{"formula": "trigonal Zr3S5Se", "sg": "P3m1", "xc": "PBE+D3(BJ)", "stiffness matrix element C13 [GPa]": 9.19, "stiffness matrix element C33 [GPa]": 46.64, "stiffness matrix element C44 [GPa]": 12.95, "polycrystalline Poisson's ratio ν (Hill average)": 0.215}